DFT results

compound, system, functional, remark, log10 of the desorption rate constant in s⁻¹ (200 °C), log10 of the desorption rate constant in s⁻¹ (300 °C), log10 of the desorption rate constant in s⁻¹ (400 °C)
Al(CH3CH(CH2)CH3)2(Me-amd) adsorbed on Al-terminated NiAl(100), "Me-amd: N,N'-dimethylacetamidinate", detailed balance with unit sticking on r2SCAN+rVV10//rev-vdW-DF2, "the same calculation in rev-vdW-DF2 missed its lab check on binding energies; some starts fell apart, so it may be short-lived", -13.3, -7.1, -2.8